* MnCoNi6 [P4/mmm], +1.5% biaxial strain in the (001) plane: DFT (PBE) density of states within about 0.2 eV of the Fermi energy 1.162 states/eV per atom, spin polarisation in the vicinity of the Fermi level -66.12 %, highest spin moment of any atom 3.341 μB, strain energy 3.759 meV/atom, mean biaxial stress (tension positive) 3.505 GPa
* MnNiAgGe [F-43m]: DFT (PBEsol) density of states within about 0.2 eV of the Fermi energy 0.465 states/eV per atom, mean Fermi speed 4.700 10⁵ m/s, spin polarisation in the vicinity of the Fermi level 1.11 %, highest spin moment of any atom 3.607 μB